Compound & Case & Functional & Remark & Result \\
\hline
amorphous gallium zinc oxide with an atomic Ga:Zn ratio of 1:2 & O atom (bonded to 1 Ga and 2 Zn; 3.71 Å from the defect) at interstitial H (charge -1; as a hydroxyl; nearest metals Ga at 2.3 Å, Zn at 2.3 Å, Zn at 2.4 Å, Zn at 2.6 Å and Zn at 2.7 Å) & LAK on r2SCAN geometries & such values missed their lab check; a learned potential made the glass; metals trap two of the electrons, and in HSE06 such forms are almost never as stable as charge +1; includes a lasting rearrangement of the glass & ¹⁷O QCC (C_Q) 2.90 MHz \\
amorphous InGaZnO4 & O atom (neighbours Ga at 1.93 Å (which has 5 O), Zn at 1.93 Å (5 O), Zn at 1.96 Å (3 O), In at 2.54 Å (6 O); 2.88 Å from the defect) at interstitial H (charge -1; as H on metal; nearest metals Zn at 1.6 Å, Zn at 1.7 Å, In at 3.2 Å, In at 3.2 Å and Ga at 3.3 Å) & DFT-r2SCAN & such values missed their lab check; a learned potential made the glass; usually not the lowest form at this charge; the sign means little, as η is near 1 & ¹⁷O QCC (C_Q) 1.32 MHz; asymmetry η$_Q$ of the quadrupole coupling tensor 0.90 \\
non-crystalline In–Ga–Zn oxide with [In]:[Ga]:[Zn] = 4:2:3 & O atom (bonded to 1 In and 2 Zn at 1.89 to 2.02 Å), pristine structure from quench run 1 & LAK on r2SCAN geometries & such values missed their lab check; a learned potential made the glass & ¹⁷O QCC (C_Q) 4.40 MHz \\
amorphous In-Ga-Zn oxide (In:Ga:Zn = 2:1:1) & O atom (bonded to 2 In, 1 Ga and 1 Zn; 3.07 Å from the defect) at interstitial H (charge -1; as H on metal; nearest metals In at 1.8 Å, In at 1.9 Å, Ga at 2.8 Å, In at 3.4 Å and Ga at 3.5 Å) & HSE06 on r2SCAN geometries & such values missed their lab check; a learned potential made the glass; usually not the lowest form at this charge & ¹⁷O QCC (C_Q) 2.67 MHz \\
amorphous In-Zn oxide (In:Zn = 2:1) & O atom (bonded to 3 In and 2 Zn; 3.85 Å from the defect) at interstitial H (charge +1; as a hydroxyl; nearest metals Zn at 2.3 Å, In at 2.6 Å, In at 2.7 Å, In at 2.8 Å and In at 2.8 Å) & DFT-r2SCAN & such values missed their lab check; a learned potential made the glass & ¹⁷O QCC (C_Q) 2.08 MHz; asymmetry η$_Q$ of the quadrupole coupling tensor 0.74 \\
amorphous In$_2$O$_3$ (a-In$_2$O$_3$) & O atom (bonded to 4 In; 3.03 Å from the defect) at interstitial H (charge -1; as H on metal; nearest metals In at 1.8 Å, In at 2.3 Å, In at 2.5 Å, In at 2.5 Å and In at 3.2 Å) & HSE06 on r2SCAN geometries & such values missed their lab check; a learned potential made the glass; usually not the lowest form at this charge & ¹⁷O QCC (C_Q) 1.65 MHz \\
amorphous In-Ga-Zn oxide (In:Ga:Zn = 1:1:4) & O atom (bonded to 1 Ga and 3 Zn; 3.71 Å from the defect) at interstitial H (charge -1; as a hydroxyl; nearest metals Zn at 2.4 Å, Zn at 2.5 Å, Ga at 2.5 Å, Ga at 2.8 Å and In at 3.2 Å) & DFT-r2SCAN & such values missed their lab check; a learned potential made the glass; it may ionize in a larger cell; metals trap two of the electrons, and in HSE06 such forms are almost never as stable as charge +1; includes a lasting rearrangement of the glass & ¹⁷O QCC (C_Q) -2.61 MHz; asymmetry η$_Q$ of the quadrupole coupling tensor 0.09 \\
amorphous indium gallium oxide with an atomic In:Ga ratio of 3:1 & O atom (bonded to 3 In and 1 Ga; 3.63 Å from the defect) at interstitial H (charge +1; as a hydroxyl; nearest metals In at 2.7 Å, In at 2.8 Å, In at 2.8 Å, In at 3.0 Å and In at 3.0 Å) & HSE06 on r2SCAN geometries & such values missed their lab check; a learned potential made the glass; includes a lasting rearrangement of the glass & ¹⁷O QCC (C_Q) 1.66 MHz \\
non-crystalline In–Ga–Zn oxide with [In]:[Ga]:[Zn] = 1:3:2 & O atom (bonded to 2 In and 1 Ga at 1.85 to 2.22 Å), pristine structure from quench run 1 & r2SCAN with semicore states & such values missed their lab check; a learned potential made the glass & ¹⁷O QCC (C_Q) 5.21 MHz \\
non-crystalline In–Ga–Zn oxide with [In]:[Ga]:[Zn] = 3:1:2 & O atom (neighbours In at 2.10 Å (which has 6 O), In at 2.14 Å (6 O), In at 2.18 Å (6 O); 3.24 Å from the defect) at interstitial H (charge -1; as H on metal; nearest metals In at 1.8 Å, Zn at 1.8 Å, In at 2.8 Å, Zn at 2.8 Å and Zn at 3.0 Å) & LAK on r2SCAN geometries & such values missed their lab check; a learned potential made the glass; usually not the lowest form at this charge; includes a lasting rearrangement of the glass & ¹⁷O QCC (C_Q) 2.80 MHz; asymmetry η$_Q$ of the quadrupole coupling tensor 0.87 \\
amorphous In-Zn oxide (In:Zn = 5:1) & O atom (bonded to 3 In at 2.05 to 2.11 Å), defect-free, quenched sample 2 & r2SCAN with semicore states & such values missed their lab check; a learned potential made the glass & ¹⁷O QCC (C_Q) 5.40 MHz \\
non-crystalline In–Ga–Zn oxide with [In]:[Ga]:[Zn] = 1:1:2 & O atom (bonded to 2 In and 2 Zn; 2.80 Å from the defect) at an O vacancy holding one H (charge +1; as H on metal; the missing O was bonded to 1 In and 3 Zn; nearest metals Zn at 1.8 Å, In at 2.1 Å, Zn at 2.3 Å, Zn at 2.5 Å and Zn at 3.6 Å) & DFT-r2SCAN & such values missed their lab check; a learned potential made the glass & ¹⁷O QCC (C_Q) -3.53 MHz; asymmetry η$_Q$ of the quadrupole coupling tensor 0.76 \\
amorphous indium zinc oxide with an atomic In:Zn ratio of 1:2 & O atom (bonded to 2 In and 2 Zn; 3.49 Å from the defect) at interstitial H (charge -1; as H on metal; nearest metals Zn at 1.6 Å, Zn at 1.8 Å, Zn at 2.3 Å, Zn at 3.1 Å and In at 3.3 Å) & HSE06 on r2SCAN geometries & such values missed their lab check; a learned potential made the glass; usually not the lowest form at this charge; includes a lasting rearrangement of the glass & ¹⁷O QCC (C_Q) -2.60 MHz \\
non-crystalline In–Ga–Zn oxide with [In]:[Ga]:[Zn] = 1:2:1 & O atom (bonded to 2 In and 1 Zn; 2.93 Å from the defect) at an O vacancy holding one H (charge +1; as H on metal; the missing O was bonded to 1 Ga and 3 Zn; nearest metals Zn at 1.7 Å, Zn at 1.9 Å, Zn at 2.1 Å, Ga at 2.7 Å and In at 3.5 Å) & LAK on r2SCAN geometries & such values missed their lab check; a learned potential made the glass & ¹⁷O QCC (C_Q) 5.32 MHz \\
non-crystalline In–Ga–Zn oxide with [In]:[Ga]:[Zn] = 5:1:3 & O atom (bonded to 1 In and 2 Ga; 3.15 Å from the defect) at an O vacancy (charge +2; the missing O was bonded to 1 In, 1 Ga and 2 Zn; nearest metals Zn at 2.0 Å, Zn at 2.3 Å, In at 2.6 Å, Ga at 2.9 Å and Ga at 3.2 Å) & DFT-r2SCAN & such values missed their lab check; a learned potential made the glass; includes a lasting rearrangement of the glass & ¹⁷O QCC (C_Q) 4.92 MHz; asymmetry η$_Q$ of the quadrupole coupling tensor 0.45 \\
non-crystalline In–Ga–Zn oxide with [In]:[Ga]:[Zn] = 2:1:2 & O atom (bonded to 2 In and 2 Zn; 3.20 Å from the defect) at an O vacancy holding two H (charge 0; as two H on metals; the missing O was bonded to 2 In and 2 Zn; nearest metals In at 2.2 Å, In at 2.2 Å, Zn at 2.6 Å, Zn at 3.1 Å and In at 3.7 Å) & LAK on r2SCAN geometries & such values missed their lab check; a learned potential made the glass & ¹⁷O QCC (C_Q) 2.03 MHz \\